Computed values

| formula | case | functional | remark | result |
|---|---|---|---|---|
| a-In–Ga–Zn–O with cation ratio In:Ga:Zn = 2:1:1 | O vacancy with one H 2.4 Å away (charge 0; as H on metal; the missing O was bonded to 1 In and 2 Ga; the metals nearest to the vacant site are In at 1.8 Å, In at 2.4 Å, Ga at 2.6 Å, Zn at 3.0 Å and Ga at 3.5 Å) | LAK on r2SCAN geometries | not checked against measurements; a learned potential made the glass; this form is never the stable one in HSE06 | standard deviation of the whole ESR pattern from In, Ga and H hyperfine splittings 598.8 mT; standard deviation of the whole ESR pattern from In, Ga and H hyperfine splittings (without the nucleus that adds most) 5.9 mT; participation ratio of the spin (as a share of a cell of about 170 atoms) 0.025 |
| a-In–Ga–Zn–O with cation ratio In:Ga:Zn = 1:4:1 | O vacancy (charge +1) | HSE06 on r2SCAN geometries | not checked against measurements; a learned potential made the glass; such forms are almost never the stable ones; some sites may ionize in a larger cell | standard deviation of the whole ESR pattern from In, Ga and H hyperfine splittings (mean over 32 sites) 166.2 mT; standard deviation of the whole ESR pattern from In, Ga and H hyperfine splittings (lowest of 32 sites) 36.6 mT; standard deviation of the whole ESR pattern from In, Ga and H hyperfine splittings (highest of 32 sites) 887.9 mT; scatter (1σ) of the standard deviation of the whole ESR pattern from In, Ga and H hyperfine splittings (over 32 sites) 193.4 mT |
| a-In–Ga–Zn–O with cation ratio In:Ga:Zn = 2:3:1 | O vacancy (charge +1) | HSE06 on r2SCAN geometries | not checked against measurements; a learned potential made the glass; such forms are almost never the stable ones; some sites may ionize in a larger cell; some sites aren't minima in HSE06 | standard deviation of the whole ESR pattern from In, Ga and H hyperfine splittings (mean over 28 sites) 231.6 mT; standard deviation of the whole ESR pattern from In, Ga and H hyperfine splittings (lowest of 28 sites) 9.3 mT; standard deviation of the whole ESR pattern from In, Ga and H hyperfine splittings (highest of 28 sites) 720.9 mT; scatter (1σ) of the standard deviation of the whole ESR pattern from In, Ga and H hyperfine splittings (over 28 sites) 212.5 mT |
| amorphous In-Ga oxide (In:Ga = 1:1) | O vacancy with one H 3.2 Å away (charge 0; as H on metal; the missing O was bonded to 1 In and 2 Ga; the metals nearest to the vacant site are In at 1.6 Å, Ga at 2.0 Å, Ga at 2.7 Å, Ga at 3.5 Å and In at 3.7 Å) | LAK on r2SCAN geometries | not checked against measurements; a learned potential made the glass; this form is never the stable one in HSE06 | standard deviation of the whole ESR pattern from In, Ga and H hyperfine splittings 521.9 mT; standard deviation of the whole ESR pattern from In, Ga and H hyperfine splittings (without the nucleus that adds most) 8.2 mT; participation ratio of the spin (as a share of a cell of about 180 atoms) 0.029 |
| a-InZnO (In:Zn = 5:1) | O vacancy holding one H (charge 0; with one electron trapped on metals) | LAK on r2SCAN geometries | not checked against measurements; a learned potential made the glass; such forms are almost never the stable ones; most sites may ionize in a larger cell; some sites ionize in HSE06; some sites have a separate and much higher structure than the next lower charge's | standard deviation of the whole ESR pattern from In, Ga and H hyperfine splittings (mean over 7 sites) 313.0 mT; standard deviation of the whole ESR pattern from In, Ga and H hyperfine splittings (lowest of 7 sites) 165.3 mT; standard deviation of the whole ESR pattern from In, Ga and H hyperfine splittings (highest of 7 sites) 447.1 mT; scatter (1σ) of the standard deviation of the whole ESR pattern from In, Ga and H hyperfine splittings (over 7 sites) 107.0 mT |
| low-density a-InGaZnO₄ (ρ = 5.24 g/cm³) | O vacancy with one H 2.5 Å away (charge 0; as H on metal; the missing O was bonded to 1 In, 1 Ga and 1 Zn; the metals nearest to the vacant site are In at 2.0 Å, Zn at 2.2 Å, In at 2.6 Å, Ga at 3.1 Å and Zn at 3.1 Å) | DFT-r2SCAN | not checked against measurements; a learned potential made the glass; this form is never the stable one in HSE06 | standard deviation of the whole ESR pattern from In, Ga and H hyperfine splittings 424.3 mT; standard deviation of the whole ESR pattern from In, Ga and H hyperfine splittings (without the nucleus that adds most) 7.7 mT; participation ratio of the spin (as a share of a cell of about 170 atoms) 0.030 |
| amorphous In-Ga-Zn oxide (In:Ga:Zn = 1:3:6) | O vacancy holding one H (charge 0; with one electron trapped on metals) | LAK on r2SCAN geometries | not checked against measurements; a learned potential made the glass; such forms are almost never the stable ones; some sites may ionize in a larger cell | standard deviation of the whole ESR pattern from In, Ga and H hyperfine splittings (mean over 28 sites) 135.2 mT; standard deviation of the whole ESR pattern from In, Ga and H hyperfine splittings (lowest of 28 sites) 2.8 mT; standard deviation of the whole ESR pattern from In, Ga and H hyperfine splittings (highest of 28 sites) 697.8 mT; scatter (1σ) of the standard deviation of the whole ESR pattern from In, Ga and H hyperfine splittings (over 28 sites) 187.8 mT |
| amorphous In-Ga-Zn oxide (In:Ga:Zn = 3:2:1) | O vacancy with one H 3.4 Å away (charge 0; as H on metal; the missing O was bonded to 2 In and 2 Ga; the metals nearest to the vacant site are Ga at 1.9 Å, In at 2.0 Å, Zn at 2.2 Å, Ga at 2.9 Å and Zn at 3.7 Å) | HSE06 on r2SCAN geometries | not checked against measurements; a learned potential made the glass; this form is never the stable one in HSE06 | standard deviation of the whole ESR pattern from In, Ga and H hyperfine splittings 69.9 mT; standard deviation of the whole ESR pattern from In, Ga and H hyperfine splittings (without the nucleus that adds most) 42.3 mT; participation ratio of the spin (as a share of a cell of about 170 atoms) 0.037 |